According to PBEsol, a (100)-oriented tetragonal SrCuSF surface (No. 129) (13.6 Å film) has a VBM depth below vacuum of 3.74 eV.
At the r2SCAN+rVV10 level, the (010) surface of MgInBr3 (Pnma) (3.9 Å film) shows a VBM depth below vacuum of 6.47 eV.
According to HSE06, a (010)-oriented monoclinic BiSb3Te6 surface (No. 11) (8.5 Å film) has a VBM depth below vacuum of 5.18 eV.
According to HISS, an ultrathin sheet of CaFAt has a VBM depth below vacuum of 6.62 eV.
According to PBEsol, a (001)-oriented monoclinic ZrO2 surface (No. 14) (5.2 Å film) has a VBM depth below vacuum of 7.13 eV.
At the HSE06 level, a (100)-oriented Ruddlesden–Popper NaLaTiO4 surface (7.5 Å film) shows a VBM depth below vacuum of 5.87 eV.
According to PBEsol, a sheet of Sn4SSe7 (Cm) (2 layers) (remark: doubtful) has a VBM depth below vacuum of 5.99 eV.
At the PBEsol level, the (010) surface of BaSnS3 (Pnma) (5.9 Å film) shows a VBM depth below vacuum of 5.60 eV.
According to HSE06, a (100)-oriented monoclinic RbZnInAs2 surface (No. 12) (6.7 Å film) has a VBM depth below vacuum of 3.86 eV.
According to PBEsol+D3(BJ), a (101)-oriented rutile SnO2 surface (10.7 Å film) has a VBM depth below vacuum of 7.03 eV. As measured, SnO2 (P42/mnm) has an ionisation energy of 7.9 eV.
According to r2SCAN, a (11-20)-oriented rhombohedral Pb3Sn2Se2Te3 surface (No. 160) (4.4 Å film) has a VBM depth below vacuum of 4.80 eV.
According to HSE06, a (010)-oriented monoclinic K2HgTe2 surface (No. 12) (10.6 Å film) has a VBM depth below vacuum of 5.16 eV.